First-principles data

Q: What does LAK on r2SCAN geometries give for a Ga atom (with a share of the trapped electrons; neighbours O at 1.90, 1.96 and 1.96 Å; nearest metal Ga at 2.48 Å; 2.41 Å from the defect) at interstitial H (charge -1; as a hydroxyl; nearest metals Ga at 2.4 Å, Ga at 2.5 Å, In at 2.6 Å, Ga at 3.0 Å and Ga at 3.1 Å) in amorphous In-Ga mixed oxide with a molar In-to-Ga ratio of 1:5 (remark: such values missed their lab check; a learned potential made the glass; metals trap two of the electrons, and in HSE06 such forms are almost never as stable as charge +1)?
A: The C_Q(⁷¹Ga) is -30.3 MHz and the asymmetry parameter of the nuclear quadrupole interaction is 0.42.

Task: estimate the r²SCAN result for a Ga atom (bonded to 4 O; 3.70 Å from the defect) at an O vacancy holding one H (charge +1; as H on metal; the missing O was bonded to 3 Ga; nearest metals Ga at 1.8 Å, Ga at 2.3 Å, Ga at 3.1 Å, Zn at 3.1 Å and Ga at 3.5 Å) in amorphous Ga-Zn mixed oxide with a molar Ga-to-Zn ratio of 5:1 (remark: such values missed their lab check; a learned potential made the glass).
Answer: C_Q(⁷¹Ga) -18.4 MHz and asymmetry parameter of the nuclear quadrupole interaction 0.35

Q: What does HSE06 on r2SCAN geometries give for a Ga atom (bonded to 5 O at 1.82 to 2.27 Å) in amorphous In-Ga-Zn-O (In:Ga:Zn = 1:4:1) (pristine, quenched model 4) (remark: such values missed their lab check; a learned potential made the glass)?
A: The C_Q(⁷¹Ga) is -21.4 MHz.

Q: What does HSE06 on r2SCAN geometries give for a Ga atom (bonded to 5 O; 3.00 Å from the defect) at an O vacancy holding one H (charge -1; as H on metal; the missing O was bonded to 3 Ga; nearest metals Ga at 2.0 Å, Ga at 2.0 Å, Ga at 2.6 Å, Ga at 2.7 Å and Ga at 3.0 Å) in amorphous Ga2O3 (remark: such values missed their lab check; a learned potential made the glass; metals trap two of the electrons)?
A: The C_Q(⁷¹Ga) is 16.3 MHz.